Calculated properties

Formula & Space group & Case & Theory & Remark & Result \\
\hline
Tl2SnI6 & Fm-3m & - & mBJ & - & calculated direct gap E$_g$,dir 0.443 eV \\
HfFeNi$_6$ & No. 123 & +2% uniaxial strain along [001] & DFT (r2SCAN) & - & density of electronic states g(E) within roughly 0.2 eV on either side of the Fermi level 0.533 states/eV per atom; spin polarisation near the Fermi level -65.37 %; largest atomic spin magnetic moment 3.279 Bohr magnetons \\
A15 Ti$_3$Ir & No. 223 & - & DFT (LDA) & doubtful: the cell is unstable against strain in DFT & bulk modulus K 198 GPa \\
PbZnOTe & No. 186 & - & DFT (r2SCAN) & - & mean atomic volume 23 Å³ per atom \\
CaAl$_2$SnO$_6$ & No. 164 & - & MACE-MPA-0+D3(BJ) (machine-learned potential) & - & mean atomic volume 11 Å³ per atom \\
Sn$_6$Si$_3$C & No. 119 & - & TM & doubtful: it includes the strain energy of another functional's geometry & ΔH$_f$ 0.4 eV per atom \\
NaMgSbCl$_6$ & No. 149 & - & BLYP & - & bulk modulus K 25 GPa \\
Al$_7$As$_5$Sb$_2$ & No. 160 & - & DFT (PBEsol) & - & electron band mass 0.33 m_e \\
MoGeO$_4$ & No. 113 & - & MACE-MPA-0 (machine-learned potential) & - & elastic constant C$_{44}$ 90.59 GPa; Poisson's ratio from the Hill-averaged bulk and shear moduli 0.300; aggregate compressional wave velocity V$_P$ 7.406 km s⁻¹; transverse sound velocity v$_t$ of the polycrystalline aggregate 3.960 km s⁻¹; Debye temperature from elastic constants 591.9 K \\
Rb$_2$NiBr$_5$ & No. 107 & - & PET-OMat-S (machine-learned potential) & - & wavenumber of the lowest-lying optical phonon at the Brillouin zone centre (negative if imaginary) 26.72 1/cm \\
ZrSn$_2$S$_4$Se$_2$ & No. 12 & -1.5% biaxial strain in the (001) plane & optB88-vdW & - & E$_{strained}$ − E$_{unstrained}$ 4.455 meV/atom; mean in-plane normal stress in the tension-positive convention -1.959 GPa \\
SrAsP$_2$ & No. 2 & on the lattice of BaAsP2 & PET-OMAD-S (machine-learned potential) & - & Hill-averaged shear modulus G$_H$ 18.10 GPa; E$_{Hill}$ 44.79 GPa; Poisson's ratio from the Hill-averaged bulk and shear moduli 0.238; aggregate compressional wave velocity V$_P$ 3.755 km s⁻¹; transverse sound velocity v$_t$ of the polycrystalline aggregate 2.203 km s⁻¹; Debye temperature from elastic constants 248.7 K \\